Computed values

| Formula | Case | Theory | Remark | Desorption energy of the volatile etch product [eV] |
|---|---|---|---|---|
| HfF4 (100) | reaction HfI* + 3 F* → Hf vacancy + HfF3I(g) at a top Hf atom (originally bonded to 6 F), 1.52 nm² cell | rev-vdW-DF2//r2SCAN+rVV10 | not checked against measurements | 2.63 |
| amorphous HfO2 with 6.7 F/nm² | reaction Hf(CH3)3* + F* → Hf vacancy + HfF(CH3)3(g) at a top Hf atom (originally bonded to 5 F and 1 O), 1.19 nm² cell | rev-vdW-DF2//r2SCAN+rVV10 | not checked against measurements; one patch of a glass that a learned potential made; the surface is metastable, as it has a lower form | 2.89 |